Computed values

compound & method & log10 of the specific contact resistivity in Ω·cm² \\
\hline
substitutional B on Si site 1 of plane 4, with 4 Si nearest neighbors, in sample 1 of an amorphous Ti0.50Si0.50 contact to Si & a tunnelling model on HSE06 + spin-orbit coupling & -9.03 \\
substitutional P on Si site 3 (1 Ge and 3 Si neighbours) in plane 5 of the a-Ti0.50(Si,Ge)0.50/Si0.5Ge0.5 contact (wide sample 3) & a tunnelling model on HSE06 + spin-orbit coupling & -9.26 \\